crystal	symmetry	theory	result
ZnRhNiFe	F-43m, No. 216	DFT (r2SCAN)	Fe 3d electron count per atom (filled states) 6.5; barycentre of the filled part of the Fe 3d band referenced to the Fermi energy -4.00 eV; Ni 3d electron count per atom (filled states) 8.9; barycentre of the filled part of the Ni 3d band referenced to the Fermi energy -2.50 eV; Rh 4d electron count per atom (filled states) 8.6; barycentre of the filled part of the Rh 4d band referenced to the Fermi energy -3.18 eV
C4H14Cl2N2OV	C2/c, No. 15	r2SCAN+rVV10	C 2p electron count per atom (filled states) 3.1; occupied C 2p band centre relative to the VBM -5.85 eV; O 2p electron count per atom (filled states) 4.6; occupied O 2p band centre relative to the VBM -3.96 eV; Cl 3p electron count per atom (filled states) 5.6; occupied Cl 3p band centre relative to the VBM -2.92 eV
TiTl2F6	P-3m1, No. 164	DFT (r2SCAN)	F 2p electron count per atom (filled states) 5.5; occupied F 2p band centre relative to the VBM -2.55 eV
YCo2SiB	I4mm	DFT (r2SCAN)	B 2p electron count per atom (filled states) 2.6; barycentre of the filled part of the B 2p band referenced to the Fermi energy -3.36 eV
AgBaGe	Imm2, No. 44	DFT (r2SCAN)	Ba 5p electron count per atom (filled states) 6.0; barycentre of the filled part of the Ba 5p band referenced to the Fermi energy -14.17 eV; Ag 4d electron count per atom (filled states) 9.8; barycentre of the filled part of the Ag 4d band referenced to the Fermi energy -5.24 eV; Ge 4s electron count per atom (filled states) 1.7; barycentre of the filled part of the Ge 4s band referenced to the Fermi energy -8.40 eV
Zn3LaP3	P63/mmc, No. 194	DFT (r2SCAN)	La 5d electron count per atom (filled states) 2.1; La 4f electron count per atom (filled states) 0.2; occupied La 4f band centre relative to the VBM -2.00 eV; Zn 3d electron count per atom (filled states) 10; occupied Zn 3d band centre relative to the VBM -7.28 eV; P 3p electron count per atom (filled states) 4.4
Mo4V	C2/m, No. 12	DFT (r2SCAN)	V 3d electron count per atom (filled states) 3.8; barycentre of the filled part of the V 3d band referenced to the Fermi energy -1.77 eV; Mo 4d electron count per atom (filled states) 5.2; barycentre of the filled part of the Mo 4d band referenced to the Fermi energy -2.76 eV
V2ZnMgBaO8	Iba2, No. 45	DFT (r2SCAN)	O 2p electron count per atom (filled states) 5.0; occupied O 2p band centre relative to the VBM -2.11 eV
MnCoYBaO5	Cm, No. 8	r2SCAN+U	Mn 3d electron count per atom (filled states) 5.0; barycentre of the filled part of the Mn 3d band referenced to the Fermi energy -4.10 eV; O 2p electron count per atom (filled states) 5.1; barycentre of the filled part of the O 2p band referenced to the Fermi energy -3.63 eV
Sn3Ti2Zr3	P63/mcm, No. 193	DFT (r2SCAN)	Sn 5p electron count per atom (filled states) 3.1; barycentre of the filled part of the Sn 5p band referenced to the Fermi energy -2.88 eV
C18H24N2O10S2	P-1, No. 2	r2SCAN+rVV10	N 2p electron count per atom (filled states) 4.0; occupied N 2p band centre relative to the VBM -7.29 eV; S 3p electron count per atom (filled states) 1.5; occupied S 3p band centre relative to the VBM -6.60 eV
SnCr4AgSe8	F-43m, No. 216	DFT (r2SCAN)	Ag 4d electron count per atom (filled states) 9.8; barycentre of the filled part of the Ag 4d band referenced to the Fermi energy -4.19 eV; Cr 3d electron count per atom (filled states) 4.7; barycentre of the filled part of the Cr 3d band referenced to the Fermi energy -2.78 eV; Sn 5s electron count per atom (filled states) 1.6; barycentre of the filled part of the Sn 5s band referenced to the Fermi energy -7.43 eV
Bi6MgO20P4	P-1, No. 2	DFT (r2SCAN)	O 2p electron count per atom (filled states) 5.0; occupied O 2p band centre relative to the VBM -2.74 eV
C18H10Cl2CuN4	P-1, No. 2	r2SCAN+rVV10	H 1s electron count per atom (filled states) 0.7; occupied H 1s band centre relative to the VBM -6.01 eV; Cl 3p electron count per atom (filled states) 5.6; occupied Cl 3p band centre relative to the VBM -1.70 eV
Ac3CeRb3O8	R-3m, No. 166	DFT (r2SCAN)	Rb 4p electron count per atom (filled states) 5.9; occupied Rb 4p band centre relative to the VBM -10.01 eV; Ce 5d electron count per atom (filled states) 1.5; occupied Ce 5d band centre relative to the VBM -1.76 eV; Ce 4f electron count per atom (filled states) 0.9; occupied Ce 4f band centre relative to the VBM -0.61 eV
BiAuCu4	F-43m, No. 216	DFT (r2SCAN)	Cu 3d electron count per atom (filled states) 9.8; barycentre of the filled part of the Cu 3d band referenced to the Fermi energy -2.81 eV; Au 5d electron count per atom (filled states) 9.7; barycentre of the filled part of the Au 5d band referenced to the Fermi energy -4.65 eV; Bi 6s electron count per atom (filled states) 1.9; barycentre of the filled part of the Bi 6s band referenced to the Fermi energy -10.94 eV
Zr8VSn2	Immm	DFT (r2SCAN)	Sn 5p electron count per atom (filled states) 3.0; barycentre of the filled part of the Sn 5p band referenced to the Fermi energy -2.89 eV
MgTl2CsF5	Immm, No. 71	DFT (r2SCAN)	F 2p electron count per atom (filled states) 5.7; occupied F 2p band centre relative to the VBM -2.15 eV
CaPdB2O6	R-3, No. 148	DFT (r2SCAN)	Pd 4d electron count per atom (filled states) 7.9; occupied Pd 4d band centre relative to the VBM -3.39 eV; B 2p electron count per atom (filled states) 1.0; occupied B 2p band centre relative to the VBM -4.64 eV; O 2p electron count per atom (filled states) 4.9; occupied O 2p band centre relative to the VBM -3.11 eV
Ba3Fe2InO8	P-3m1	r2SCAN+U	Ba 5p electron count per atom (filled states) 5.9; occupied Ba 5p band centre relative to the VBM -11.27 eV; Fe 3d electron count per atom (filled states) 5.8; occupied Fe 3d band centre relative to the VBM -4.99 eV; In 5s electron count per atom (filled states) 0.5; occupied In 5s band centre relative to the VBM -5.96 eV
In3Cu	Pnma, No. 62	DFT (r2SCAN)	Cu 3d electron count per atom (filled states) 9.7; barycentre of the filled part of the Cu 3d band referenced to the Fermi energy -3.50 eV; In 5s electron count per atom (filled states) 1.3; barycentre of the filled part of the In 5s band referenced to the Fermi energy -4.97 eV; In 5p electron count per atom (filled states) 1.9; barycentre of the filled part of the In 5p band referenced to the Fermi energy -3.70 eV
BaO2	P21/c	DFT (r2SCAN)	Ba 5p electron count per atom (filled states) 5.9; occupied Ba 5p band centre relative to the VBM -11.44 eV; O 2p electron count per atom (filled states) 4.7; occupied O 2p band centre relative to the VBM -2.98 eV
InPd2Ho2	P4/mbm, No. 127	DFT (r2SCAN)	In 5p electron count per atom (filled states) 2.3; barycentre of the filled part of the In 5p band referenced to the Fermi energy -2.25 eV
Np2Ac5O12	P1, No. 1	r2SCAN+U	Np 5f electron count per atom (filled states) 3.7; occupied Np 5f band centre relative to the VBM -1.45 eV; O 2p electron count per atom (filled states) 4.7; occupied O 2p band centre relative to the VBM -2.86 eV